DFT results

Li-Ca-Bi compound LiCaBi (Pnma, no. 62); r2SCAN+rVV10; mean Li Bader volume 3.9 Å^3; mean Ca Bader volume 15.9 Å^3; mean Bi Bader volume 57.0 Å^3
La6Al3Se14 (P3); r2SCAN+rVV10; La 5d orbital occupancy per atom 1.8; La 4f orbital occupancy per atom 0.2; occupied La 4f band center relative to the Fermi level -1.22 eV; Al 3p orbital occupancy per atom 1.7; Se 4p orbital occupancy per atom 4.6; occupied Se 4p band center relative to the Fermi level -1.86 eV
CuMg2F6 (copper magnesium fluoride) (P42/mnm, no. 136); r2SCAN shifted to the HSE06 gap; long-wavelength refractive index 1.41; optical dielectric constant 2.00; index of refraction at 589 nm 1.42; Δn(λ → ∞) 0.002; birefringence Δn at 589 nm 0.002; reciprocal dispersive power 100
Rb2LaNpO6 (rubidium lanthanum neptunium oxide) (Fm-3m, no. 225); HSE06; calculated electronic band gap 3.10 eV
Sr-Pt-Sn compound Sr2PtSn6 (P-3m1, no. 164); r2SCAN; optical dielectric constant (real part, 633 nm) -4.6; imaginary part of the relative permittivity at 633 nm 21
Zr5BN4 (I4/m, no. 87); r2SCAN; ρλ along the worst axis 14.9 ×10⁻¹⁶ Ω m²
Zr-Ru compound ZrRu2 (Fd-3m, no. 227); r2SCAN; magnetic moment per atom 0.00 Bohr magnetons per atom
CsGdNiS3 (cesium gadolinium nickel sulfide) (P21/m, no. 11); r2SCAN+rVV10; cell volume per atom 27.6 Å3/atom